GaInAsSb (Pmm2), +2% uniaxial strain along [010] by PBE -> longest distance from Ga to its first shell of neighbours 2.699 Å, mean transverse strain -0.492 %
GaAl2N3 (Immm), +1% biaxial strain in the (001) plane by PBE -> longest distance from Ga to its first shell of neighbours 2.118 Å, strain normal to the (001) plane -0.311 %
ordered In0.5Ga1.5O3 (No. 8), -3% biaxial strain in the (010) plane by PBE -> longest distance from Ga to its first shell of neighbours 2.137 Å, strain normal to the (010) plane 2.043 %
ThCoGa4 intermetallic (No. 63), -4.5% uniaxial strain along [001] by r2SCAN -> longest distance from Ga to its first shell of neighbours 3.192 Å, mean transverse strain 1.515 %